First-principles data

Compound  Space group  Case  Functional  Remark  Result  expt.
monoclinic AgAlGaNaO₄  P2₁, monoclinic  -  r2SCAN+rVV10, averaged at 300 K  -  average effective mass of holes 4.53 mₑ  -
rhombohedral B₄BiHf₂O₁₂Tl  R3̄, rhombohedral  -  r²SCAN  -  shear modulus G 38 GPa; E-modulus 100 GPa  -
monoclinic Bi₂Ge₂O₄₂Pt₂SiSmSn₇Tm₉  C2/m, monoclinic  -  r2SCAN, quasi-harmonic to first order  -  direction-averaged linear expansion coefficient αL(300 K) computed with the r2SCAN functional 9.1 ×10⁻⁶ K⁻¹; mean αL (r²SCAN, 300–1000 K) 10.4 ×10⁻⁶ K⁻¹; r2SCAN-calculated mean Grüneisen constant at 300 K 2.03; (∂P/∂T)_V at 300 K (r2SCAN) 5.35 MPa/K  -
orthorhombic AsInTe  Pnma, orthorhombic  -  rev-vdW-DF2  -  net magnetization 0.00 μB per atom  -
monoclinic GaInSe₃  Cm, monoclinic  (310) surface  r2SCAN+rVV10  -  surface energy 0.49 J m-2  -
CdInGaGeN4  Pc  -  r²SCAN  -  high-frequency dielectric constant ε∞ (r2SCAN) 6.39  -
CuFe4AlS8  F-43m  double counting: fixed, bands: r2scan, kelvin: 600, wavelength: 5000  r2SCAN+DMFT at 600 K with no U on the anions and a fixed double counting  -  paramagnetic gap from the DMFT optics calculation 0.0 eV; reflectivity at 5000 nm (DMFT) 70 %; α_sol (flat surface, DMFT) 61 %  -
tetragonal Cu₂LiS₄Ta  P4̄2m, tetragonal  -  r²SCAN  -  shear modulus G 15 GPa; E-modulus 39 GPa  -
monoclinic I₂SnSr₃  C2/c, monoclinic  -  AMSET without the carriers' screening of phonons (r2SCAN's bands fitted to HSE06's, with spin-orbit coupling)  -  AMSET electron drift mobility at T = 900 K 18 cm²/Vs; (S²σ)_max (n-type, T = 900 K, AMSET) 15.5 μW/(cm K²); AMSET-predicted Seebeck coefficient α at 900 K for 10¹⁹ cm⁻³ electron doping -411 μV K⁻¹; ZT at optimal n-type doping (T = 900 K, assumed κL) 0.86; μe (AMSET, 900 K, second-best axis) 18 cm²/Vs; polar optical phonon scattering rate of electrons in the pure crystal at 900 K 227.3 per ps  -
monoclinic GeSi₄Sn  P2/m, monoclinic  -  r²SCAN  -  enthalpy of formation 0.08 eV atom⁻¹  -
ZnSi2Te  R3m  temperature: 300, mass of: Si, mass: 9.0  Boltzmann equation in r2SCAN+rVV10, with Si's mass set to 9  -  average lattice thermal conductivity at 300 K (BTE, r2SCAN) with the atomic mass of one element changed 32.20 W m⁻¹ K⁻¹; largest principal value of the r2SCAN BTE lattice thermal conductivity tensor at 300 K with the mass of one element artificially altered 38.98 W m⁻¹ K⁻¹; lattice thermal conductivity along the least conductive direction at 300 K (BTE, r2SCAN, one element's atomic mass modified) 18.66 W m⁻¹ K⁻¹; r2SCAN-BTE phonon thermal conductivity anisotropy factor (highest/lowest direction) at 300 K after changing the atomic mass of one element 2.09; isotopically pure average lattice thermal conductivity at 300 K (r2SCAN, BTE, one element's mass changed) 35.34 W m⁻¹ K⁻¹; r²SCAN BTE mode-averaged phonon linewidth normalized by frequency at 300 K with mass substitution on one element 0.54 %  -
Fe4Pd5  I4/mmm  -  r²SCAN  -  maximum local magnetic moment 3.29 Bohr magnetons; magnetisation μ0M 1.34 T; abs((N_↑ − N_↓)/(N_↑ + N_↓)) at EF 72 %; energy by which FM order is favored over the best competing order 32 meV per magnetic atom  -
monoclinic AlH₂O₄V  C2/m, monoclinic  temperature: 300  Boltzmann equation in r2SCAN+rVV10  without scattering by spins  κl,avg (300 K, phonon BTE, r2SCAN) 48.88 W m⁻¹ K⁻¹; lattice thermal conductivity along the least conductive direction at 300 K (dispersion-corrected r2SCAN) 23.84 W m⁻¹ K⁻¹; max/min LTC anisotropy at 300 K (DFT-r2SCAN + BTE) 2.61  -
rhombohedral Ta₃Ti  R3m, rhombohedral  spin-orbit: if heavy  Eliashberg theory (on r2SCAN's linear response, with PBEsol's spin-orbit correction)  -  coherence length ξ of the defect-free superconductor 13 nm; superconducting gap variation across the Fermi surface (r2SCAN, SOC-corrected where applicable) 19 %; electron–phonon coupling constant times mean square phonon energy (r2SCAN, including any spin–orbit correction) 268 meV²  -
orthorhombic CsErO₂  Pbca, orthorhombic  -  r2SCAN+rVV10  -  bulk modulus B0 42 GPa  -
monoclinic Ag₂LiO₄Sb  P2/m, monoclinic  -  HSE06  -  average volume per atom 13.0 Å^3/atom  -
monoclinic F₉OV₂  Cm, monoclinic  -  r2SCAN+U+rVV10  -  enthalpy of formation -2.60 eV atom⁻¹  -
monoclinic BiO₄Y  P2/c, monoclinic  -  Boltzmann equation in r2SCAN  -  Wigner coherence term as a fraction of the total lattice thermal conductivity at 300 K (r2SCAN, Boltzmann transport) 9.55 %; max/min LTC anisotropy at 300 K (DFT-r2SCAN + BTE) 1.61; lattice thermal conductivity along the least conductive direction at 300 K (BTE, r2SCAN) 2.71 W m⁻¹ K⁻¹; r2SCAN Boltzmann-equation mean phonon linewidth relative to frequency at 300 K 2.91 %; κl,avg (300 K, phonon BTE, r2SCAN) 3.55 W m⁻¹ K⁻¹  -
trigonal Al₃Ca₃Si₅Sr  P3m1, trigonal  -  anisotropic Eliashberg theory in r2SCAN  -  anisotropic Migdal–Eliashberg critical temperature Tc calculated with r²SCAN 8.1 K  -
monoclinic CsSbTe₄  P2₁/m, monoclinic  -  r2SCAN+rVV10  -  crystallographic density Dx 5.71 g/cm^3; E_hull (compound itself excluded from the hull) 13 meV atom⁻¹; atomisation energy per atom 2.69 eV atom⁻¹; Fermi-level density of states 0.03 per eV per atom  -
triclinic NiP₄Pd  P1̄, triclinic  -  r2SCAN+rVV10  -  net magnetization 0.00 μB per atom  -
Cs2Hg3NiO6  R-3  -  r2SCAN+U  -  average volume per atom 19.4 Å^3/atom  -
Tb3ZrS6  Pnnm  -  r2SCAN, from the Fermi surface  -  ⟨ωp⟩ 1.90 eV  -
tetragonal CF₆Hf₂N₂  P4/mbm, tetragonal  -  r²SCAN  -  static dielectric constant ε0 9.1  -
monoclinic AgO₃Te  P2₁/m, monoclinic  -  r²SCAN  -  static dielectric constant ε0 24.7  -
monoclinic N₆ZnZr₄  C2/m, monoclinic  -  PBEsol  -  crystallographic density Dx 6.05 g/cm^3; E_hull (compound itself excluded from the hull) 7 meV atom⁻¹  -
V2O5  P4/n  -  r2SCAN+U+rVV10  -  bulk modulus B0 40 GPa  V2O5 (Pmmn): bulk modulus 50 GPa
InSb2O6  P42/mnm  -  r2SCAN+rVV10, for the best-conducting or the mean polarisation  -  photon energy for an interband contribution of 1 to the imaginary permittivity (light polarized along the best-conducting direction or polarization-averaged) 0.37 eV; lowest plasmon excitation energy (polarization-averaged or polarized along the best-conducting direction) 1.48 eV  -
monoclinic InO₉V₃  C2/m, monoclinic  -  r2SCAN+rVV10  -  pressure dependence of the mean index of refraction d⟨n⟩/dP 10.58 10⁻³ per GPa; maximum stress-optic coefficient 17.97 per TPa; maximum M2 (longitudinal acoustic mode) 23.90 10⁻¹⁵ s³/kg; maximum Brillouin figure of merit n⁷p²/(ρv) 1549 10⁻⁹ m² s/kg  -
orthorhombic Cd₅O₂₄Zn₁₉  Pmm2, orthorhombic  -  HSE06  -  average volume per atom 12.7 Å^3/atom  -
CoAl6  Cmcm  -  r²SCAN  -  crystallographic density Dx 3.57 g/cm^3; E_hull (compound itself excluded from the hull) 59 meV atom⁻¹; atomisation energy per atom 3.92 eV atom⁻¹; Fermi-level density of states 0.42 per eV per atom  -
Zn3BeS4  R3m  -  HSE06  -  calculated band gap 3.83 eV  -